Relaxed structures from a DFT study of Ni on Ga's site at the Ga core of the 30° Shockley partial in GaP (F-43m)

They can include metastable forms and reference structures, such as a clean host or a free molecule. Learned potentials proposed many of the starting structures, and made any amorphous part.

The defect in the dipole's cell (Ga287NiP288, charge -1), relaxed in r2SCAN:
576
Lattice="20.6184 -18.908 0.9328 19.5518 18.908 -0.8187 0 0 15.4207" pbc="T T T"
P 12.014 9.041 -0.336
Ga 27.621 9.831 -0.276
P 16.536 5.895 -0.168
Ga 25.444 6.672 -0.188
P 18.74 9.032 -0.154
P 25.41 9.032 -0.198
Ga 14.257 9.829 -0.223
P 14.277 12.194 -0.207
P 21.074 2.74 -0.052
Ga 16.604 3.539 -0.101
Ga 23.293 3.525 -0.075
P 23.225 5.886 -0.135
Ga 18.769 6.673 -0.136
Ga 20.968 9.813 -0.149
P 20.967 12.174 -0.121
Ga 16.518 12.978 -0.137
Ga 23.187 12.958 -0.147
P 16.576 15.34 -0.067
P 23.209 15.319 -0.079
Ga 18.816 16.136 -0.035
P 12.475 -0.441 0.144
P 18.975 -0.4 0.075
Ga 14.633 0.397 0.06
Ga 21.195 0.381 0.064
Ga 25.828 -2.754 0.246
Ga 12.495 -2.807 0.278
P 28.164 -6.679 0.4
Ga 10.315 -6.058 0.448
P 30.42 -3.474 0.416
Ga 30.406 -5.846 0.499
P 10.347 -3.742 0.455
P 8.068 -6.734 0.569
Ga 5.861 -2.79 0.684
Ga 32.676 -2.703 0.811
P 5.904 -0.412 0.819
Ga 3.753 0.423 0.919
P 39.591 -0.4 1.025
Ga 37.364 0.394 1.053
P 4.054 2.771 1.148
P 32.829 -0.353 1.171
Ga 6.324 3.542 1.216
P 6.381 5.903 1.319
Ga 33.137 3.588 1.407
P 33.189 5.944 1.461
Ga 8.636 6.661 1.504
P 9.214 -0.6 1.615
P 10.986 2.697 1.628
P 30.926 2.879 1.577
Ga 28.762 6.722 1.603
P 28.742 9.073 1.629
Ga 10.894 9.855 1.569
Ga 13.216 3.53 1.739
P 13.162 5.891 1.665
P 26.561 5.897 1.73
Ga 15.402 6.679 1.744
P 15.384 9.041 1.718
Ga 24.302 9.81 1.739
Ga 26.625 3.529 1.78
P 19.888 5.886 1.801
Ga 22.114 6.667 1.793
P 22.08 9.027 1.776
Ga 17.62 9.824 1.768
P 17.631 12.186 1.794
P 24.293 12.169 1.763
Ga 19.861 12.972 1.813
P 28.863 -0.404 1.93
P 17.73 2.745 1.852
P 24.411 2.742 1.858
Ga 19.957 3.526 1.865
P 19.909 15.334 1.886
Ga 22.135 16.132 1.873
P 15.659 -0.4 2.041
P 22.327 -0.407 2
Ga 11.307 0.374 1.997
Ga 17.875 0.39 2.006
Ga 24.542 0.381 1.974
P 17.982 -16.147 2.088
Ga 20.209 -15.351 2.069
P 20.235 -3.546 2.117
Ga 15.782 -2.759 2.138
Ga 22.461 -2.764 2.125
P 20.283 -12.989 2.154
Ga 15.849 -12.19 2.207
Ga 22.515 -12.202 2.17
P 15.862 -9.83 2.238
P 22.543 -9.839 2.202
Ga 24.78 -9.056 2.249
Ga 18.081 -9.048 2.199
P 18.064 -6.688 2.188
P 24.775 -6.695 2.228
Ga 20.289 -5.905 2.177
P 13.575 -3.561 2.223
P 26.973 -3.544 2.218
Ga 30.92 0.621 2.227
Ga 13.612 -5.922 2.261
Ga 27.013 -5.901 2.301
Ga 9.189 -2.889 2.306
Ga 29.208 -2.715 2.264
P 29.277 -9.869 2.399
Ga 11.417 -9.077 2.365
P 11.404 -6.724 2.396
P 31.532 -6.677 2.458
Ga 6.956 -5.961 2.51
Ga 33.781 -5.908 2.647
P 6.973 -3.608 2.559
Ga 7.211 0.392 2.626
P 33.832 -3.547 2.72
Ga 36.093 -2.777 2.808
P 2.711 -0.405 2.844
Ga 0.504 0.402 2.886
P 36.32 -0.417 2.993
Ga 34.125 0.364 3.063
P 7.497 2.71 3.132
P 34.234 2.754 3.296
Ga 32.094 6.716 3.411
Ga 9.778 3.445 3.479
Ga 29.889 3.686 3.533
P 9.773 5.834 3.464
P 29.857 6.014 3.535
P 12.015 9.039 3.522
Ga 12.013 6.662 3.569
Ga 14.257 9.829 3.634
Ga 27.634 9.829 3.576
P 14.353 2.741 3.71
P 27.73 2.751 3.712
P 16.53 5.887 3.687
P 23.235 5.886 3.72
Ga 18.764 6.671 3.719
Ga 25.455 6.675 3.664
P 18.74 9.032 3.698
P 25.418 9.037 3.656
Ga 20.969 9.818 3.705
P 14.275 12.195 3.655
P 20.976 12.182 3.73
Ga 16.517 12.973 3.726
Ga 23.201 12.971 3.705
P 21.084 2.742 3.804
Ga 16.593 3.527 3.758
Ga 23.303 3.524 3.781
P 16.57 15.334 3.806
P 23.251 15.337 3.77
Ga 18.807 16.131 3.828
P 19.018 -0.401 3.93
P 25.616 -0.408 3.946
Ga 14.481 0.391 3.938
Ga 21.23 0.384 3.923
Ga 27.816 0.367 3.883
P 21.317 -16.139 3.991
Ga 16.887 -15.352 4.04
Ga 23.558 -15.342 4.011
Ga 19.121 -2.76 4.037
P 12.235 -0.417 4.041
P 16.953 -12.985 4.119
P 23.633 -12.982 4.1
Ga 19.174 -12.198 4.091
P 19.195 -9.834 4.124
Ga 21.422 -9.05 4.126
P 21.41 -6.689 4.113
Ga 16.954 -5.907 4.118
Ga 23.644 -5.909 4.141
P 23.592 -3.551 4.076
P 16.905 -3.548 4.062
Ga 12.441 -2.772 4.138
Ga 25.826 -2.759 4.115
Ga 25.877 -12.201 4.169
P 25.912 -9.835 4.191
Ga 14.756 -9.054 4.178
P 14.738 -6.697 4.173
P 12.544 -9.846 4.26
Ga 28.158 -9.046 4.3
P 28.172 -6.67 4.254
Ga 10.26 -5.902 4.312
Ga 30.414 -5.834 4.347
P 10.222 -3.509 4.324
P 30.441 -3.449 4.262
P 8.061 -6.721 4.424
Ga 5.93 -2.788 4.531
P 6.178 -0.42 4.625
Ga 32.733 -2.732 4.658
Ga 3.927 0.398 4.735
Ga 31.016 0.621 4.714
P 39.571 -0.407 4.911
P 33.074 -0.411 5.032
Ga 37.369 0.4 4.968
P 4.081 2.76 4.99
Ga 6.34 3.532 5.055
P 6.39 5.898 5.162
Ga 33.185 3.607 5.258
P 33.206 5.958 5.322
P 30.992 2.869 5.418
Ga 8.64 6.663 5.352
Ga 10.893 9.864 5.422
P 10.943 2.672 5.507
P 13.151 5.873 5.525
Ga 28.763 6.725 5.494
P 28.743 9.074 5.494
Ga 13.195 3.505 5.604
Ga 26.626 3.534 5.634
P 26.562 5.9 5.589
Ga 15.395 6.666 5.598
Ga 22.114 6.667 5.644
P 15.383 9.029 5.57
P 22.078 9.027 5.629
Ga 17.62 9.815 5.622
Ga 24.299 9.807 5.591
P 17.637 12.177 5.647
P 24.286 12.165 5.621
P 17.734 2.746 5.703
P 24.415 2.742 5.72
Ga 19.959 3.528 5.717
P 19.888 5.887 5.654
Ga 19.867 12.968 5.665
P 19.921 15.33 5.734
Ga 22.146 16.135 5.715
P 15.679 -0.404 5.839
P 29.095 -0.334 5.787
Ga 17.888 0.391 5.829
Ga 20.212 -15.343 5.931
P 22.336 -0.403 5.88
Ga 24.554 0.383 5.877
P 17.988 -16.139 5.956
P 20.286 -12.981 6.011
Ga 22.516 -12.19 6.027
P 18.068 -6.683 6.049
Ga 20.293 -5.901 6.036
P 13.578 -3.565 6.044
P 20.24 -3.542 5.98
Ga 15.784 -2.763 5.977
Ga 22.468 -2.761 5.989
Ga 11.177 0.365 6.045
Ga 15.865 -12.18 6.065
P 15.868 -9.822 6.099
P 22.548 -9.828 6.058
Ga 18.088 -9.042 6.058
Ga 24.786 -9.044 6.107
P 24.788 -6.68 6.084
Ga 13.617 -5.925 6.101
P 27.006 -3.518 6.072
Ga 29.248 -2.675 6.119
Ga 11.419 -9.081 6.189
P 11.407 -6.729 6.187
Ga 27.029 -5.882 6.156
P 29.279 -9.866 6.252
P 31.529 -6.665 6.314
Ga 6.948 -5.969 6.373
P 6.947 -3.621 6.45
Ga 9.156 -2.885 6.373
Ga 33.781 -5.906 6.514
P 33.827 -3.544 6.602
P 2.762 -0.401 6.638
Ga 36.084 -2.763 6.678
Ga 0.558 0.404 6.703
Ga 7.077 0.41 6.679
P 36.272 -0.399 6.895
Ga 34.062 0.432 7.01
P 7.457 2.738 7.008
P 9.153 -0.593 7.059
P 34.235 2.795 7.176
Ga 9.753 3.464 7.348
P 9.763 5.846 7.321
Ga 32.093 6.726 7.273
Ga 29.921 3.57 7.4
P 29.883 5.94 7.391
Ga 12.008 6.666 7.422
P 12.013 9.042 7.374
Ga 27.619 9.834 7.428
P 16.535 5.895 7.542
Ga 25.444 6.671 7.52
P 25.41 9.031 7.509
Ga 14.26 9.82 7.486
P 14.285 12.181 7.505
P 14.375 2.741 7.562
P 27.731 2.773 7.573
Ga 16.602 3.539 7.609
Ga 23.297 3.524 7.638
P 23.226 5.885 7.575
Ga 18.768 6.674 7.573
P 18.739 9.033 7.555
Ga 20.967 9.814 7.56
P 20.966 12.175 7.589
Ga 16.525 12.968 7.576
Ga 23.186 12.959 7.562
P 23.208 15.32 7.631
Ga 27.988 0.428 7.737
P 21.078 2.741 7.659
P 16.591 15.328 7.651
Ga 18.829 16.132 7.68
P 21.334 -16.138 7.841
P 18.985 -0.397 7.791
P 25.746 -0.386 7.797
Ga 14.63 0.397 7.77
Ga 21.209 0.383 7.787
Ga 16.9 -15.343 7.911
Ga 23.572 -15.342 7.856
P 23.64 -12.981 7.948
P 16.89 -3.54 7.919
P 23.616 -3.536 7.931
Ga 19.111 -2.755 7.893
P 12.473 -0.441 7.853
P 16.961 -12.978 7.98
Ga 19.181 -12.192 7.95
Ga 25.884 -12.207 8.018
P 19.203 -9.829 7.981
P 25.915 -9.838 8.044
Ga 14.748 -9.047 8.036
Ga 21.43 -9.043 7.984
P 14.725 -6.687 8.031
P 21.422 -6.682 7.968
Ga 16.945 -5.901 7.975
Ga 23.656 -5.896 7.997
Ga 12.494 -2.807 7.988
Ga 25.856 -2.743 7.973
P 12.527 -9.822 8.117
P 28.171 -6.668 8.112
P 30.43 -3.442 8.131
Ga 28.159 -9.046 8.155
Ga 10.314 -6.057 8.157
Ga 30.411 -5.827 8.208
P 10.345 -3.741 8.164
P 8.067 -6.732 8.275
Ga 5.859 -2.789 8.393
Ga 32.705 -2.695 8.529
P 5.902 -0.411 8.529
Ga 3.752 0.424 8.63
P 39.651 -0.409 8.748
Ga 37.448 0.395 8.796
P 32.903 -0.351 8.898
P 4.052 2.773 8.858
Ga 6.322 3.542 8.926
P 6.38 5.903 9.03
Ga 33.179 3.614 9.152
P 33.207 5.965 9.181
Ga 8.635 6.661 9.214
P 9.211 -0.6 9.323
P 10.985 2.697 9.337
Ga 28.758 6.74 9.314
P 28.74 9.086 9.333
Ga 10.891 9.86 9.276
P 30.977 2.894 9.358
Ga 13.214 3.53 9.449
P 13.162 5.89 9.375
P 26.561 5.905 9.439
P 15.384 9.038 9.43
Ga 24.301 9.811 9.446
Ga 26.622 3.54 9.509
P 19.887 5.888 9.51
Ga 15.401 6.678 9.455
Ga 22.113 6.669 9.501
P 22.079 9.029 9.485
Ga 17.62 9.82 9.48
P 17.633 12.181 9.509
P 24.292 12.17 9.472
Ga 19.863 12.969 9.527
P 17.728 2.747 9.56
P 24.414 2.744 9.568
Ga 19.955 3.529 9.573
P 19.913 15.33 9.603
Ga 22.139 16.13 9.588
P 15.656 -0.398 9.75
P 22.367 -0.397 9.715
Ga 11.304 0.374 9.706
Ga 17.871 0.392 9.713
Ga 24.601 0.385 9.712
P 18.008 -16.143 9.814
Ga 20.227 -15.345 9.786
P 20.246 -3.538 9.827
Ga 15.781 -2.757 9.847
Ga 22.475 -2.755 9.839
P 29.032 -0.349 9.76
P 20.294 -12.982 9.867
Ga 15.866 -12.176 9.924
Ga 22.523 -12.195 9.882
P 22.551 -9.831 9.913
Ga 18.09 -9.039 9.911
P 18.072 -6.68 9.898
P 24.787 -6.682 9.94
Ga 20.297 -5.897 9.887
P 13.574 -3.558 9.932
P 27.004 -3.52 9.937
P 15.87 -9.819 9.95
Ga 24.787 -9.046 9.961
Ga 13.613 -5.919 9.971
Ga 27.026 -5.884 10.015
Ga 9.188 -2.888 10.015
Ga 29.252 -2.695 10.018
P 29.276 -9.868 10.109
Ga 11.417 -9.071 10.075
P 11.403 -6.72 10.104
P 31.528 -6.672 10.168
Ga 6.955 -5.959 10.218
Ga 31.119 0.672 10.178
P 6.972 -3.607 10.268
Ga 7.209 0.392 10.337
Ga 33.783 -5.917 10.353
P 33.838 -3.566 10.428
Ga 36.098 -2.788 10.519
P 2.727 -0.408 10.564
Ga 0.525 0.401 10.616
P 36.371 -0.434 10.703
Ga 34.186 0.344 10.794
P 7.496 2.71 10.842
P 34.254 2.743 11.025
Ga 32.094 6.731 11.129
Ga 9.777 3.445 11.19
P 9.772 5.833 11.174
P 29.853 6.052 11.241
P 12.013 9.04 11.23
Ga 29.872 3.734 11.268
Ga 12.012 6.663 11.277
Ga 14.255 9.829 11.346
Ga 27.632 9.836 11.284
P 14.352 2.742 11.419
P 27.723 2.78 11.429
P 16.529 5.888 11.398
P 23.232 5.89 11.427
Ga 18.764 6.671 11.43
Ga 25.451 6.682 11.373
P 18.74 9.032 11.41
P 25.416 9.042 11.364
Ga 20.97 9.817 11.416
P 14.272 12.194 11.368
P 20.978 12.18 11.443
Ga 16.514 12.97 11.439
Ga 23.202 12.969 11.417
P 21.081 2.744 11.509
Ga 16.592 3.529 11.468
Ga 23.299 3.528 11.489
P 16.567 15.329 11.522
P 23.254 15.335 11.484
Ga 18.804 16.128 11.543
P 19.015 -0.4 11.632
Ga 14.479 0.392 11.647
Ga 21.228 0.386 11.62
P 21.325 -16.14 11.71
Ga 23.562 -15.343 11.726
Ga 19.122 -2.757 11.744
P 25.707 -0.382 11.678
Ga 27.949 0.413 11.706
Ga 16.893 -15.351 11.761
P 16.96 -12.983 11.835
P 23.634 -12.983 11.813
Ga 19.178 -12.194 11.804
P 19.199 -9.83 11.835
Ga 21.426 -9.045 11.837
P 21.417 -6.683 11.823
Ga 16.956 -5.903 11.827
P 16.906 -3.545 11.771
P 23.608 -3.538 11.786
Ga 12.441 -2.77 11.848
Ga 25.846 -2.74 11.835
P 12.233 -0.416 11.751
Ga 25.876 -12.202 11.88
P 25.91 -9.837 11.902
Ga 14.758 -9.046 11.89
P 14.74 -6.691 11.883
Ga 23.651 -5.899 11.853
P 12.545 -9.833 11.97
Ga 28.154 -9.05 12.01
P 28.165 -6.678 11.967
Ga 10.26 -5.9 12.022
P 10.221 -3.507 12.034
P 30.428 -3.472 11.999
P 8.06 -6.716 12.132
Ga 30.402 -5.839 12.064
Ga 5.932 -2.789 12.243
Ga 32.708 -2.715 12.335
P 6.183 -0.422 12.34
P 32.807 -0.376 12.538
Ga 3.933 0.396 12.454
P 39.569 -0.411 12.631
Ni 30.946 0.651 12.584
Ga 37.362 0.39 12.69
P 4.084 2.758 12.705
Ga 6.341 3.53 12.767
Ga 33.098 3.587 12.947
P 6.39 5.896 12.873
P 33.194 5.948 13.028
P 30.931 2.78 13.061
Ga 8.64 6.661 13.062
Ga 10.892 9.859 13.132
P 10.944 2.673 13.218
P 13.15 5.874 13.235
Ga 28.756 6.742 13.204
P 28.739 9.088 13.203
Ga 13.195 3.506 13.314
Ga 26.608 3.549 13.346
P 26.554 5.913 13.298
Ga 15.394 6.668 13.31
P 15.381 9.032 13.283
P 22.079 9.026 13.34
Ga 17.619 9.815 13.335
Ga 24.3 9.807 13.303
P 24.288 12.164 13.333
P 17.733 2.746 13.412
P 24.401 2.745 13.424
Ga 19.959 3.528 13.425
P 19.889 5.887 13.364
Ga 22.114 6.667 13.354
P 17.635 12.177 13.36
Ga 19.866 12.967 13.377
P 19.919 15.329 13.447
Ga 22.145 16.134 13.427
P 15.678 -0.404 13.547
Ga 17.886 0.391 13.533
Ga 20.21 -15.347 13.647
P 22.317 -0.405 13.572
P 29.231 -0.32 13.593
Ga 24.529 0.382 13.557
P 17.988 -16.148 13.673
P 20.283 -12.985 13.724
Ga 22.512 -12.194 13.739
Ga 20.29 -5.903 13.745
P 20.236 -3.544 13.687
Ga 15.784 -2.762 13.686
Ga 22.462 -2.762 13.692
Ga 15.85 -12.185 13.774
P 15.865 -9.825 13.808
P 22.543 -9.834 13.769
Ga 24.78 -9.05 13.818
Ga 18.084 -9.045 13.768
P 18.066 -6.685 13.758
P 24.78 -6.69 13.795
Ga 13.617 -5.923 13.811
P 13.577 -3.564 13.754
P 26.999 -3.532 13.786
Ga 11.178 0.365 13.757
Ga 11.417 -9.075 13.9
P 11.406 -6.725 13.897
Ga 27.018 -5.889 13.867
Ga 29.23 -2.646 13.85
P 29.278 -9.87 13.962
P 31.524 -6.676 14.023
Ga 6.95 -5.971 14.086
Ga 9.157 -2.886 14.085
Ga 33.768 -5.893 14.218
P 6.949 -3.623 14.162
P 33.802 -3.53 14.296
Ga 36.057 -2.757 14.378
P 2.757 -0.402 14.354
Ga 0.549 0.4 14.421
Ga 7.081 0.409 14.392
P 36.148 -0.386 14.561
Ga 33.868 0.416 14.586
P 7.459 2.738 14.72
P 9.156 -0.594 14.772
P 34.182 2.772 14.856
Ga 29.898 3.566 15.012
P 9.764 5.846 15.032
Ga 32.078 6.722 14.972
Ga 9.755 3.465 15.059
P 29.869 5.94 15.091
Ga 12.009 6.666 15.134
Ga 27.879 0.387 15.343
P 14.377 2.741 15.273
P 27.708 2.758 15.263
P 25.658 -0.402 15.484
P 21.333 -16.142 15.555
Ga 16.855 -15.362 15.605
Ga 23.57 -15.345 15.569
P 16.888 -3.543 15.628
P 23.595 -3.55 15.639
Ga 19.107 -2.758 15.601
P 16.943 -12.993 15.686
P 23.637 -12.985 15.659
Ga 19.165 -12.204 15.659
Ga 25.882 -12.212 15.728
P 19.193 -9.839 15.69
Ga 14.743 -9.05 15.744
Ga 21.421 -9.053 15.693
P 14.723 -6.69 15.741
P 21.411 -6.692 15.679
Ga 16.942 -5.904 15.684
Ga 23.644 -5.908 15.706
P 12.523 -9.825 15.826
P 25.912 -9.844 15.754
Ga 28.155 -9.053 15.864
